Task: estimate the PBEsol (partly with r2SCAN force constants) + T-matrix and Boltzmann transport result for the N(O) defect in indium gallium zinc oxide (ZnInGaO₄) [#160] (ordered model, (3 Ga + 1 Zn)-coordinated O site, charge -1, no free-carrier scattering, 1e20 defects/cm³) (remark: the same calculation in r2SCAN missed its lab check on dopants that give free carriers; the defect's scattering is probably a little low; the real, disordered material conducts heat much less well).
Answer: lattice thermal conductivity at 300 K (along c) 16.1 W/(m K)

Q: What does r2SCAN + T-matrix and Boltzmann transport give for the Au(C) defect in 3C-silicon carbide [#216] (charge +1, no free-carrier scattering) (remark: this method missed its lab check on dopants that give free carriers; the defect's scattering is probably a little low; rough, as it's largely extrapolated to long waves; rough, as its electronic state depends on the k-points)?
A: The lattice thermal conductivity at 300 K (1e21 defects/cm³) is 36.6 W/(m K).

Q: What does r2SCAN + T-matrix and Boltzmann transport give for the Znᵢ defect in hexagonal gallium nitride (neutral, 1e20 defects/cm³, averaged over directions) (remark: this method missed its lab check)?
A: The lattice thermal conductivity at 300 K (with only the defect's force-constant change, as if it had no mass) is 115 W/(m K).

Q: What does PBEsol (partly with r2SCAN force constants) + T-matrix and Boltzmann transport give for the Hᵢ defect in zinc telluride (ZnTe) [#216] (charge -1, no free-carrier scattering) (remark: the same calculation in r2SCAN missed its lab check on dopants that give free carriers; the defect's scattering is probably a little low; rough, as an atom is too loosely held to be harmonic)?
A: The lattice thermal conductivity at 300 K (1e17 defects/cm³) is 21.1 W/(m K), the lattice thermal conductivity at 300 K (1e18 defects/cm³) is 19.5 W/(m K), the lattice thermal conductivity at 300 K (1e19 defects/cm³) is 15.1 W/(m K), the lattice thermal conductivity at 300 K (1e20 defects/cm³) is 7.54 W/(m K) and the lattice thermal conductivity at 300 K (1e21 defects/cm³) is 2.51 W/(m K).

Q: What does r2SCAN + T-matrix and Boltzmann transport give for the Mn(Ga) defect in beta-gallium oxide [#12] (octahedral Ga site, neutral, 4 unpaired electrons, averaged over directions) (remark: this method missed its lab check; leaves out scattering by the defect's spin or reorientation)?
A: The lattice thermal conductivity at 300 K (1e17 defects/cm³) is 18.7 W/(m K), the lattice thermal conductivity at 300 K (1e18 defects/cm³) is 18.7 W/(m K), the lattice thermal conductivity at 300 K (1e19 defects/cm³) is 18.6 W/(m K), the lattice thermal conductivity at 300 K (1e20 defects/cm³) is 17.3 W/(m K) and the lattice thermal conductivity at 300 K (1e21 defects/cm³) is 11.6 W/(m K).

Task: estimate the HSE06 (partly with r2SCAN force constants) + T-matrix and Boltzmann transport result for the Crᵢ defect in wurtzite aluminum nitride [#186] (charge +3, 3 unpaired electrons, no free-carrier scattering, averaged over directions) (remark: the same calculation in r2SCAN missed its lab check on dopants that give free carriers; the defect's scattering is probably a little low; leaves out scattering by the defect's spin or reorientation).
Answer: lattice thermal conductivity at 300 K (1e17 defects/cm³) 339 W/(m K), lattice thermal conductivity at 300 K (1e18 defects/cm³) 332 W/(m K), lattice thermal conductivity at 300 K (1e19 defects/cm³) 278 W/(m K), lattice thermal conductivity at 300 K (1e20 defects/cm³) 141 W/(m K) and lattice thermal conductivity at 300 K (1e21 defects/cm³) 48.3 W/(m K)

Q: What does PBEsol (partly with r2SCAN force constants) + T-matrix and Boltzmann transport give for Rh on Ge's site in zinc-blende GeSi [F-43m] (ordered model, neutral, 1 unpaired electron) (remark: the same calculation in r2SCAN missed its lab check; leaves out scattering by the defect's spin or reorientation; rough, as its electronic state depends on the k-points; the real, disordered material conducts heat much less well)?
A: The lattice thermal conductivity at 300 K (1e17 defects/cm³) is 107 W/(m K), the lattice thermal conductivity at 300 K (1e18 defects/cm³) is 96.4 W/(m K), the lattice thermal conductivity at 300 K (1e19 defects/cm³) is 68.7 W/(m K), the lattice thermal conductivity at 300 K (1e20 defects/cm³) is 31.6 W/(m K) and the lattice thermal conductivity at 300 K (1e21 defects/cm³) is 10.4 W/(m K).

Task: estimate the r2SCAN + T-matrix and Boltzmann transport result for the Br(O) defect in wurtzite zinc oxide (charge +1, no free-carrier scattering, 1e20 defects/cm³, averaged over directions) (remark: this method missed its lab check on dopants that give free carriers).
Answer: lattice thermal conductivity at 300 K (with only the defect's mass change) 41.4 W/(m K)

Q: What does r2SCAN + T-matrix and Boltzmann transport give for the Fe(B) defect in zinc-blende boron nitride (charge -2, 3 unpaired electrons, no free-carrier scattering) (remark: this method missed its lab check on dopants that give free carriers; the defect's scattering is probably a little low; leaves out scattering by the defect's spin or reorientation)?
A: The lattice thermal conductivity at 300 K (1e17 defects/cm³) is 811 W/(m K), the lattice thermal conductivity at 300 K (1e18 defects/cm³) is 783 W/(m K), the lattice thermal conductivity at 300 K (1e19 defects/cm³) is 644 W/(m K), the lattice thermal conductivity at 300 K (1e20 defects/cm³) is 322 W/(m K) and the lattice thermal conductivity at 300 K (1e21 defects/cm³) is 103 W/(m K).

Q: What does r2SCAN + T-matrix and Boltzmann transport give for the Se(N) defect in β-silicon nitride (2c (on the threefold axis) N site, charge -1, no free-carrier scattering, averaged over directions) (remark: this method missed its lab check on dopants that give free carriers; the defect's scattering is probably a little low; may not be converged in the phonon mesh; this method makes the pure crystal's conductivity far too high)?
A: The lattice thermal conductivity at 300 K (1e17 defects/cm³) is 204 W/(m K), the lattice thermal conductivity at 300 K (1e18 defects/cm³) is 196 W/(m K), the lattice thermal conductivity at 300 K (1e19 defects/cm³) is 155 W/(m K) and the lattice thermal conductivity at 300 K (1e20 defects/cm³) is 73.9 W/(m K).